Pb4Te2SeS (space group R-3m) (temperature: 300, bands: hse06, carriers: electrons, doping: 19) was studied in strained cells' stresses (r2SCAN+rVV10), where its longitudinal elastic constant supplied to AMSET equals 88 GPa.

AlGeO<sub>3</sub> (space group P-31m) was studied in HSE06 hybrid DFT, where its magnetization M equals 0.0 μB/atom.

Within r2SCAN, intrinsic part, bands filled at 300 K, intermetallic MgRu<sub>2</sub>RhIr<sub>2</sub> (space group P4mm) is found to have a σ<sub>SH</sub> (r2SCAN, spin ∥ spin current) of 258 ħ/e S/cm and an intrinsic spin Hall conductivity calculated with r²SCAN of 875 ħ/e S/cm.

Within r2SCAN meta-GGA, Ti<sub>20</sub>Ge<sub>9</sub>Sb<sub>3</sub> (space group Pm) is found to have a shear elastic modulus of 70 GPa and an elastic modulus of 178 GPa.